Computed values

Cs4Te2Se3S [P1], (-111) surface by r2SCAN+rVV10 => specific surface energy 0.29 J m-2